Calculated properties

AM05 predicts that Bi substituting for Pb in Pb2AlNbO6 (Fm-3m) (1 in 8) (remark: doubtful: it includes the strain energy of another functional's geometry) has a substitution energy E_sub of 1.76 eV.